Computed values

## Mg₄Bi₃ (space group I4̄3d), neutral bismuth antisite on the magnesium site (Bi_{Mg}), supercell of 28 atoms
r2SCAN meta-GGA results
density of electronic states g(E) within roughly 0.4 eV on either side of the Fermi level: 0.442 states/eV per atom

## Ti5Ge2Bi (space group Fmmm), As substituting for Ge, 1 in 8
r2SCAN+SOC results
density of electronic states g(E) within roughly 0.4 eV on either side of the Fermi level: 0.924 states/eV per atom

## Nb₃Au₂ (space group I4/mmm), lead at the gold position (Pb_{Au}), on 1 of 10 sublattice sites
AM05 results
density of electronic states g(E) within roughly 0.4 eV on either side of the Fermi level: 0.596 states/eV per atom

## Sr2Pd4ZnP3 (space group C222), Li substituting for Pd (site 1 of 3), 1 in 12
DFT (PBEsol) results
density of electronic states g(E) within roughly 0.4 eV on either side of the Fermi level: 0.443 states/eV per atom

## Ge₄Si₅C₃ (space group P3m1)
DFT (PBEsol) results
density of electronic states g(E) within roughly 0.4 eV on either side of the Fermi level: 0.205 states/eV per atom

## MgY₂CoC (space group P4/mmm), palladium at the cobalt position (Pd_{Co}), 16.7% Pd-doped
HISS results
density of electronic states g(E) within roughly 0.4 eV on either side of the Fermi level: 0.423 states/eV per atom

## FeCoAs4 (space group P2/m)
HSE06 hybrid DFT results
remark: doubtful: the average over energy may be far from the value at the Fermi level itself, and can even change the other way
density of electronic states g(E) within roughly 0.4 eV on either side of the Fermi level: 0.087 states/eV per atom

## Ni₃₁Si₁₂ (space group P321)
AM05 results
density of electronic states g(E) within roughly 0.4 eV on either side of the Fermi level: 0.688 states/eV per atom

## Sr₂PdZnAl₆ (space group R3̄)
HSE12s results
density of electronic states g(E) within roughly 0.4 eV on either side of the Fermi level: 0.238 states/eV per atom

## W2Ag2CuAl3 (space group P4mm), Zr substituting for W (next to 4 Ag, 4 Al and 4 Cu), 1 in 8
DFT (PBEsol) results
density of electronic states g(E) within roughly 0.4 eV on either side of the Fermi level: 0.617 states/eV per atom

## Ca₃AuIn₃Si₂ (space group P6̄2m)
MS2 results
density of electronic states g(E) within roughly 0.4 eV on either side of the Fermi level: 0.219 states/eV per atom

## Pd₂InPb₃ (space group Fmm2)
DFT (PBEsol) results
density of electronic states g(E) within roughly 0.4 eV on either side of the Fermi level: 0.415 states/eV per atom
Hill-averaged shear modulus GH: 27.33 GPa
polycrystalline Young's modulus (Hill): 73.73 GPa
maximum zone-centre vibrational frequency of the computational cell: 164.9 cm⁻¹
E_mix (ref. PdIn₂ and PdPb₂, both I4/mcm): 7.886 meV/atom
polycrystalline Poisson's ratio ν (Hill average): 0.349